Calculated properties

GaAlO₃ in Pm-3m, cubic, fixed ScAlO₃ cell by PW91 -> density of states within about 0.2 eV of the Fermi energy 0.383 states/eV per atom
LiPdCu in Imma by LAK -> density of states within about 0.2 eV of the Fermi energy 0.279 states/eV per atom
Co₂AgAu in P-6m2, hexagonal, +2.25% strain applied along the [1-100] axis by PBEsol -> density of states within about 0.2 eV of the Fermi energy 1.224 states/eV per atom, spin polarization near E_F -74.85 %, highest spin magnetic moment among all atomic sites 1.861 μ_B, strain-induced change in total energy 3.222 meV per atom, uniaxial stress (tension positive) 3.308 GPa
CoMnO₃ in R-3, rhombohedral, biaxial ε_∥ = -1.6%, (0001) plane by LDA (remark: not the ground state) -> density of states within about 0.2 eV of the Fermi energy 0.678 states/eV per atom, spin polarization near E_F -73.63 %, highest spin magnetic moment among all atomic sites 2.874 μ_B
C49-titanium disilicide, uniaxial [010] strain of -3%, laterally clamped by PBE -> density of states within about 0.2 eV of the Fermi energy 0.267 states/eV per atom, strain-induced change in total energy 9.148 meV per atom, uniaxial stress (tension positive) -6.438 GPa
PtNiSi₂ in Pmc2₁, orthorhombic, +2% biaxial strain in (010), no Poisson relaxation by LDA -> density of states within about 0.2 eV of the Fermi energy 0.242 states/eV per atom, strain-induced change in total energy 13.79 meV per atom, mean in-plane stress (negative in compression) 8.122 GPa
Hf₅C₂N₃ in R-3m, rhombohedral by LDA -> density of states within about 0.2 eV of the Fermi energy 0.224 states/eV per atom
ZrMoN2 in Pmm2 by LDA -> density of states within about 0.2 eV of the Fermi energy 0.114 states/eV per atom